First-principles data

Cu3MoTi4 (space group P4/mmm), uniaxial [100] strain of -2.4%, laterally clamped by PBEsol -> magnetic moment per atom 0.21 Bohr magnetons per atom
HgB2GeO6 (space group R-3), -1.5% biaxial strain in the (11-20) plane by r²SCAN -> CBM effective mass 0.49 m_e
IrY6O12 (space group R-3), uniaxial [0001] strain of +4.5%, laterally clamped by HSE06 -> magnetic moment per atom 0.16 Bohr magnetons per atom
TiGe (space group Cmmm), using the TiSi cell parameters by PET-OMat-S (machine-learned potential) -> frequency of the lowest Γ-point optical mode (negative values denote imaginary frequencies) 115.2 1/cm
C3Se2 (space group Cmce) by rev-vdW-DF2 -> average volume per atom 22.3 Å³/atom
KUF6 (space group R-3) by PBEsol -> C44 4.19 GPa, largest local spin magnetic moment μ_spin 0.839 μB, ν_VRH 0.285, polycrystalline P-wave velocity 2.005 km/s, polycrystalline transverse sound velocity 1.100 km/s, Debye temperature from elastic wave velocities 142.4 K
C6H8As2 (space group P21/c) by LDA -> calculated min. direct gap 0.963 eV
B5AlN4P2 (space group R3), -0.5% biaxial strain in the (0001) plane by GFN1-xTB (tight binding) -> calculated band gap 1.57 eV
WTi5 (space group P6/mmm) by EAM (force field) -> average volume per atom 17.8 Å³/atom
SnSiO3 (space group Cmcm) by r²SCAN -> formation energy from the elements -2.04 eV/atom
ordered GeSe0.8Te0.2 (space group Immm) by PET-OMat-S (machine-learned potential) -> frequency of the lowest Γ-point optical mode (negative values denote imaginary frequencies) -107.5 1/cm
ordered Sc2S0.5Te2.5 (space group C2/m) by r²SCAN -> DOS within ~0.2 eV of EF 0.174 states/eV per atom
Zn2Fe (space group I4/mmm), spin-parallel state by LDA -> DOS within ~0.4 eV of EF 0.532 states/eV per atom, spin polarization near the Fermi level -33.00 %, largest local spin magnetic moment μ_spin 2.314 μB
PdCo4Fe (space group P6/mmm) by rVV10 -> C13 110.8 GPa, C33 313.3 GPa, C44 38.40 GPa, largest local spin magnetic moment μ_spin 2.750 μB, magnetocrystalline anisotropy per atom (positive favours an easy axis over an easy plane) -0.091 meV per atom, volumetric magnetocrystalline anisotropy Kmc (positive for easy axis, negative for easy plane) -1.196 MJ/m³
CdAu6 (space group R-3) by HSE06 -> calculated band gap 0.00 eV
SnHgAg2S3Se (space group Cm) by r²SCAN -> average volume per atom 25.5 Å³/atom